Simulation summary

Compound	Space group	Theory	Mean density of states in a window of roughly ±0.4 eV centred on E_F [states/eV per atom]
Hf3Zr3Al6C10	P-3m1	PBEsol	0.090